Simulation summary

DFT-PBE predicts that NaCuSe (P4/nmm) (+2.4% biaxial strain in the (110) plane, other dimensions held) has a lowest optical phonon frequency at Γ (imaginary shown as negative) of 33.77 1/cm.